Calculated properties

TlBH4 (Cmcm, orthorhombic) was studied in r²SCAN, where its net magnetic moment equals 0.00 μB/atom.
Within r²SCAN+rVV10, AuLiSe (Cmme, orthorhombic) is found to have a calculated band gap of 1.90 eV.
Li2Sn5 (P4/mbm) (wavelength: 633, thickness: 10) was studied in r²SCAN+rVV10, where its least plasma energy over polarisations equals 7.68 eV, its reflectance at 633 nm equals 87 %, its plasmonic quality −ε1/ε2 at 633 nm equals 1.95, its lightness L* equals 95, its redness a* equals -1 and its yellowness b* equals 0.00.
Within r²SCAN, BeB2C2 (Pbcn, orthorhombic) is found to have a net magnetic moment of 0.00 μB/atom.
InTl2Te2Se2 (P-4m2, tetragonal) was studied in r²SCAN+rVV10, where its net magnetic moment equals 0.00 μB/atom.
Within r²SCAN, ThBeB2O6 (Pca2_1, orthorhombic) (spin polarisation off) is found to have a formation energy of -3.11 eV/atom.
SnAs2Te3I2 (R-3m, rhombohedral) was studied in HSE, where its calculated least direct gap equals 0.90 eV.
MnP-type RhAs was studied in PBEsol, quasi-harmonic to first order, where its mean linear thermal expansion from 300 to 1000 K by PBEsol equals 10.8 10⁻⁶/K, its mean linear thermal expansion at 300 K by PBEsol equals 10.3 10⁻⁶/K and its mean Grüneisen parameter at 300 K by PBEsol equals 2.11.
Within r²SCAN, RuLaH3 (Pm-3m, cubic) is found to have a formation energy of -0.48 eV/atom.
Ni2BaSi (P6_3/mmc, hexagonal) was studied in phonons alone in r²SCAN, at 300 K, where its mean free path of electrons at 300 K in r2SCAN equals 5.2 nm.
SnAg2K2Se4 (C222, orthorhombic) was studied in r²SCAN+rVV10, where its net magnetic moment equals 0.00 μB/atom.
GaAsO4 (I41md) was studied in r²SCAN, where its mean electron effective mass equals 0.28 m_e.
Zr3Ca5F22 (P2_12_12, orthorhombic) was studied in r²SCAN, where its static dielectric constant equals 11.1.
NbSCl (R3m, rhombohedral) was studied in PBE+D3, where its formation energy equals -1.29 eV/atom.
Within GGA-PBEsol, NiZr3 (Cmcm, orthorhombic) is found to have a phonon-limited resistivity at 300 K of 84.9 μΩ cm.
Within r²SCAN, from the Fermi surface, TaSeS (P3m1, trigonal) is found to have a mean plasma frequency of 4.63 eV.